With r2SCAN+rVV10 with HSE06 band edges, we obtain for boron-site rhenium (Re_{B}) in hexagonal BN a transition level above valence band (-1/-2) of 5.10 eV, a transition level below conduction band (-1/-2) of 0.42 eV, a transition level above valence band (-2/-3) of 5.35 eV and a transition level below conduction band (-2/-3) of 0.17 eV.
With DD-RSH-CAM, we obtain for copper-site chromium (Cr_{Cu}) in Cu2Al2Te3Se (space group C2, no. 5) a transition level above valence band (+1/0) of 0.84 eV and a transition level below conduction band (+1/0) of 1.64 eV.
Calculations on interstitial H in TlAgTe (space group Pnma) with DD-RSH-CAM yield a transition level above valence band (+1/-1) of 0.76 eV and a transition level below conduction band (+1/-1) of 0.31 eV.
Calculations on a sulfur-site vacancy (V_{S}) in AgBiS2 (space group R-3m, no. 166) with DD-RSH-CAM (remark: further charges may be stable) yield a transition level above valence band (+2/0) of 0.60 eV and a transition level below conduction band (+2/0) of 0.43 eV.
With DFT-HSE06, we obtain for a germanium-on-cadmium antisite defect (Ge_{Cd}) in stannite Ag2CdGeSe4 (space group I-42m, no. 121) a transition level above valence band (+2/+1) of 0.22 eV, a transition level below conduction band (+2/+1) of 0.66 eV, a transition level above valence band (+1/0) of 0.26 eV and a transition level below conduction band (+1/0) of 0.61 eV.
With r2SCAN with HSE06 band edges, we obtain for a scandium-site vacancy (V_{Sc}) in double perovskite Ca2ScSbO6 (remark: further charges may be stable) a transition level above valence band (+3/+1) of 0.95 eV.
Calculations on F on O's site in PtO2 (space group P63mc) (site 2a at 0 0 0.11) with DFT-HSE06 yield a transition level above valence band (0/-1) of 2.35 eV and a transition level below conduction band (0/-1) of 0.70 eV.
With DFT-HSE06, we obtain for phosphorus-site oxygen (O_{P}) in CoP2 (space group P2_1/c, no. 14) (4e (0.34, 0.63, 0.13)) (remark: further charges may be stable) a transition level above valence band (+1/0) of 0.22 eV and a transition level below conduction band (+1/0) of 0.55 eV.
With r2SCAN with HSE06 band edges, we obtain for a tungsten interstitial (W_{i}) in monoclinic ZrO2 (remark: further charges may be stable) a transition level above valence band (+3/+2) of 3.08 eV, a transition level below conduction band (+3/+2) of 2.13 eV, a transition level above valence band (+2/+1) of 3.65 eV, a transition level below conduction band (+2/+1) of 1.56 eV, a transition level above valence band (+1/0) of 4.17 eV and a transition level below conduction band (+1/0) of 1.04 eV.
With DFT-HSE06, we obtain for selenium-site arsenic (As_{Se}) in AgScSe2 (space group P-3m1, no. 164) a transition level above valence band (0/-1) of 0.09 eV and a transition level below conduction band (0/-1) of 1.42 eV.
Calculations on titanium-site nickel (Ni_{Ti}) in glassy TiO2 (mean value for the sites sampled) with DFT-HSE06 (remark: this method failed its lab check; a learned potential made the glass) yield a transition level above valence band (-1/-2) of 1.56 eV and a transition level below conduction band (-1/-2) of 2.68 eV.
With DD-RSH-CAM, we obtain for copper-site chromium (Cr_{Cu}) in BaCu2GeSe4 (space group P3_121, no. 152) a transition level above valence band (+1/0) of 1.31 eV and a transition level below conduction band (+1/0) of 0.83 eV.
With DFT-HSE06, we obtain for oxygen-site nitrogen (N_{O}) in Sr4CaO5 (space group I4/m, no. 87) (Wyck. 2b, frac. coords. 0 0 0.5) a transition level above valence band (0/-1) of 2.56 eV and a transition level below conduction band (0/-1) of 2.32 eV.
Calculations on the vacancy–tin complex (V_{O}–Sn_{Ga}) in beta-Ga2O3 with DFT-r2SCAN (remark: Sn_Ga–v_O(+3) is lower with its parts further apart) yield a transition level above valence band (+3/+1) of 0.98 eV.
Calculations on interstitial barium (Ba_{i}) in BaBi2O4 (space group C2/m, no. 12) with r2SCAN+rVV10 with HSE06 band edges (remark: further charges may be stable) yield a transition level above valence band (+1/0) of 3.69 eV.
With r2SCAN with HSE06 band edges, we obtain for interstitial oxygen (O_{i}) in Mg2ZnO3 (space group Cmc2_1, no. 36) (remark: further charges may be stable) a transition level above valence band (+1/0) of 0.74 eV, a transition level above valence band (0/-2) of 3.40 eV and a transition level below conduction band (0/-2) of 0.90 eV.
With r2SCAN with HSE06 band edges, we obtain for Mn on Cd's site in Cd3O2S (space group Cc) (site 4a at 0.06 0.23 0.51) a transition level above valence band (+3/+2) of 0.29 eV, a transition level below conduction band (+3/+2) of 0.85 eV, a transition level above valence band (+2/+1) of 0.55 eV, a transition level below conduction band (+2/+1) of 0.59 eV and a transition level below conduction band (+1/0) of 0.14 eV.
Calculations on zirconium-site niobium (Nb_{Zr}) in SrZrF6 (space group Cmme, no. 67) with r2SCAN with HSE06 band edges yield a transition level above valence band (+1/0) of 5.78 eV, a transition level below conduction band (+1/0) of 2.94 eV and a transition level below conduction band (0/-1) of 1.56 eV.
With r2SCAN with HSE06 band edges, we obtain for oxygen-site fluorine (F_{O}) in rock-salt SrO (space group Fm-3m, no. 225) (remark: further charges may be stable) a transition level above valence band (+1/0) of 4.77 eV.
With r2SCAN with HSE06 band edges, we obtain for a tungsten-on-lutetium antisite defect (W_{Lu}) in Lu2WO6 (space group P2_12_12_1, no. 19) (site at 0.01 0.1 0.47, multiplicity 4, Wyckoff letter a) (remark: further charges may be stable) a transition level above valence band (+3/+2) of 3.36 eV, a transition level below conduction band (+3/+2) of 1.60 eV, a transition level above valence band (+2/+1) of 3.67 eV, a transition level below conduction band (+2/+1) of 1.29 eV, a transition level above valence band (+1/0) of 3.91 eV and a transition level below conduction band (+1/0) of 1.06 eV.
With r2SCAN with HSE06 band edges, we obtain for interstitial Nb in baddeleyite-type NbON (space group P21/c) (remark: further charges may be stable) a transition level above valence band (+5/+4) of 1.18 eV, a transition level below conduction band (+5/+4) of 1.58 eV, a transition level above valence band (+4/+3) of 1.42 eV, a transition level below conduction band (+4/+3) of 1.34 eV, a transition level above valence band (+3/+2) of 1.93 eV and a transition level below conduction band (+3/+2) of 0.84 eV.
Calculations on zirconium-site niobium (Nb_{Zr}) in Ag2Zr(SeO3)2F2 (space group Cmce, no. 64) with r2SCAN with HSE06 band edges (remark: further charges may be stable) yield a transition level above valence band (+1/-1) of 2.31 eV and a transition level below conduction band (+1/-1) of 1.45 eV.
Calculations on interstitial boron (B_{i}) in LiBO2 (space group I-42d, no. 122) with DD-RSH-CAM (remark: further charges may be stable) yield a transition level above valence band (-2/-3) of 9.65 eV and a transition level below conduction band (-2/-3) of 2.04 eV.
With DFT-HSE06, we obtain for Ga vacancy in BaSr2GaO4F (space group I4/mcm) (remark: further charges may be stable) a transition level above valence band (-1/-3) of 2.31 eV and a transition level below conduction band (-1/-3) of 3.42 eV.
Calculations on copper-site chromium (Cr_{Cu}) in Cu3PSe3S (space group Cm, no. 8) (Wyck. 4b, frac. coords. 0.02 0.26 0.53) with DFT-HSE06 yield a transition level above valence band (+1/0) of 0.52 eV and a transition level below conduction band (+1/0) of 0.61 eV.
With DFT-HSE06, we obtain for interstitial oxygen (O_{i}) in In2Si2O7 (space group C2/m, no. 12) a transition level above valence band (+2/+1) of 1.37 eV and a transition level below conduction band (+2/+1) of 3.34 eV.
With DFT-HSE06, we obtain for tin-site antimony (Sb_{Sn}) in Sn2TeSe6 (space group C2/m, no. 12) a transition level above valence band (+1/0) of 0.25 eV, a transition level below conduction band (+1/0) of 0.34 eV, a transition level above valence band (0/-1) of 0.40 eV and a transition level below conduction band (0/-1) of 0.20 eV.
With DFT-r2SCAN, we obtain for the vacancy–nitrogen complex (V_{O}–N_{O}) in rhombohedral LaAlO3 (space group R-3c, no. 167) (remark: N_O–v_O(+5) may not be converged) a transition level above valence band (+5/+3) of 0.04 eV.
With DFT-HSE06, we obtain for an yttrium-site vacancy (V_{Y}) in YMoB4 (space group Pbam, no. 55) a transition level above valence band (-2/-3) of 0.40 eV and a transition level below conduction band (-2/-3) of 0.12 eV.
Calculations on an antimony-site vacancy (V_{Sb}) in zinc-blende GaSb with DFT-HSE06 (remark: further charges may be stable) yield a transition level above valence band (+1/-1) of 0.44 eV and a transition level below conduction band (+1/-1) of 0.43 eV.
Calculations on tin-site antimony (Sb_{Sn}) in stannite-type Cu2ZnSnSe4 with DFT-HSE06 yield a transition level above valence band (+1/0) of 0.40 eV and a transition level below conduction band (+1/0) of 0.21 eV.
With DFT-HSE06, we obtain for interstitial Cu in K3P6N11 (space group P4132) a transition level above valence band (+1/-1) of 3.79 eV and a transition level below conduction band (+1/-1) of 1.60 eV.